r2SCAN+D3(BJ) run on Nb2Sn4S6Se5Cl in P3m1, two widely spaced dopants finished: a = 7.285 Å, unit-cell edge length c = 18.22 Å, d_min(Cl–Cl) = 5.146 Å